clean β-Ga2O3 (010) surface, ordered monolayer of the alcohol C12H26O (R-OH → RO* + H*, R = dodecyl, H* on a surface anion), molecular coverage 1.46 nm⁻², 1 per periodic cell by optB88-vdW on rev-vdW-DF2 geometries (remark: not checked against measurements; the uncoated surface has a lower, rebuilt form; includes a rearrangement of the surface) → reaction energy per molecule relative to the uncoated surface and gas-phase molecules (negative = favorable) -3.82 eV
hydroxylated rutile SnO2(110), with 4.7 terminal OH and 4.7 bridging OH per nm², Sn atom (in C2H8NOSn; bonded to O and N, and to 3 O of the surface) of the adsorbed product of the step (O)2Sn(NMe2)2* + H2O → (O)2Sn(NMe2)(OH)* + HNMe2 (earlier: Sn(NMe2)4 binds at O-H and loses NMe2 as HNMe2, then the grafted group loses NMe2 as HNMe2 to another O-H), coverage 0.78 per nm² by HSE06 ΔSCF on r2SCAN+rVV10 geometries (remark: its lab check passed, but had no case like this; one NMe2 had taken a further hydrogen beforehand, which the equation doesn't show; the product may have lower forms) → Sn 3d5/2 relative binding energy (substrate line set to zero) 0.43 eV
dmap adsorbed on Al-terminated NiAl(100), dmap: 1-dimethylamino-2-propoxide by optB88-vdW//rev-vdW-DF2 (remark: the same calculation in rev-vdW-DF2 missed its lab check) → formation energy referenced to gas-phase CH4, H2O, NH3 and H2 1.63 eV
gaseous RuCpMe(CO)2, name: dicarbonyl(cyclopentadienyl)(methyl)ruthenium by G0W0@ωB97X-D3(BJ)//ωB97X-D3(BJ) (remark: not checked against measurements) → binding energy of occupied level 19, counted from the highest, with levels of like energy grouped 21.2 eV, binding energy of occupied level 20, counted from the highest, with levels of like energy grouped 23.1 eV, binding energy of occupied level 21, counted from the highest, with levels of like energy grouped 27.5 eV, binding energy of occupied level 22, counted from the highest, with levels of like energy grouped 34.1 eV